Simulation summary

With r2SCAN meta-GGA, we obtain for Ni1 Rh1 Ta5 V1 in P1 (P1 order with 50% unlike pairs) a calculated band gap of 0.0 eV.
With HISS, we obtain for B1 Pd1 Pt1 in Fdd2 a calculated band gap of 0.0 eV.
Calculations on ordered Mg0.4Hg0.6Te in I-4m2 (+1.6% biaxial strain in the (001) plane, other dimensions held) with HSE06 hybrid DFT yield a calculated band gap of 1.0 eV.
With DFT (PBEsol), we obtain for K2 N2 Ti1 in P-3m1 (+2.4% biaxial strain in the (0001) plane, other dimensions held) a calculated band gap of 0.0 eV.
With DFT-LDA, we obtain for Se2 Sn1 Te2 Zr1 in Cm (-2.4% biaxial strain in the (100) plane) a calculated band gap of 0.0 eV.
Calculations on Al3 Ni3 Si1 in R-3m with HSE06 hybrid DFT yield a calculated band gap of 0.0 eV.
Calculations on CaEuFe4Si4 in Cmmm (-2% biaxial strain in the (010) plane) with HSE06 hybrid DFT yield a calculated band gap of 0.0 eV.
With HSE06 hybrid DFT, we obtain for PtInPb in P4/nmm (on the lattice of PtAlIn) a calculated band gap of 0.0 eV.
Calculations on As3 Sb1 Se6 in P21/m (-1.6% uniaxial strain along [100]) with r2SCAN+D3(BJ) yield a calculated band gap of 0.6 eV.
With PBEsol+DMFT, we obtain for Cl5 Mn1 Na3 in I4/mcm a calculated band gap of 4.9 eV.
With HSE06 hybrid DFT, we obtain for C2 Fe1 Sc1 in Amm2 (on the lattice of ErFeC2) a calculated band gap of 0.0 eV.
Calculations on Cd1 Pb3 S2 Se2 in R3m with r2SCAN+rVV10 yield a calculated band gap of 0.8 eV.
With HSE06 hybrid DFT, we obtain for Si2 W1 in Pnma (+1.6% biaxial strain in the (001) plane) a calculated band gap of 0.0 eV. Measurements on Si2 W1 (hexagonal, P6222) find a band gap of 0.4 eV (film, resistivity vs temperature).
With PBEsol+DMFT, we obtain for Br5 Cs2 Na1 Nb1 O1 in I4mm a calculated band gap of 0.7 eV.
Calculations on B1 Ge1 Ni4 in P4/mmm (on the lattice of Ni4BSi) with optB88-vdW yield a calculated band gap of 0.0 eV.
Calculations on cubic LaAlO3 in Pm-3m (-2% biaxial strain in the (001) plane) with GW (G0W0 from PBE) yield a calculated band gap of 4.4 eV. Measurements on unstrained LaAlO3 (amorphous) find a band gap of 5.6 eV.
With HISS, we obtain for CoRh6Pd in P4/mmm a calculated band gap of 0.0 eV.
Calculations on Ag4 Al3 in I4mm (+2.4% biaxial strain in the (001) plane, other dimensions held) with mBEEF yield a calculated band gap of 0.0 eV.
With HSE06 hybrid DFT, we obtain for Be2 S5 Zn3 in R3m a calculated band gap of 3.9 eV.
With AM05, we obtain for ordered V3Ge0.5Sn0.5 in Pm-3 (at 6 GPa) a calculated band gap of 0.0 eV.
Calculations on Nb1 O4 Pb2 in I4/mmm with HSEsol yield a calculated band gap of 0.0 eV.
With HSE06 hybrid DFT, we obtain for Ge3 Hg3 Se5 Te1 in C2/m a calculated band gap of 0.0 eV.
Calculations on moganite (SiO2) (+3% uniaxial strain along [100]) with DFT (PBEsol) yield a calculated band gap of 5.6 eV. Experimentally, unstrained SiO2 (amorphous, fused silica) has a band gap of 8.9 eV.
With HSE06 hybrid DFT, we obtain for Mo1 Pt2 Se3 Te3 in P3m1 a calculated band gap of 0.0 eV.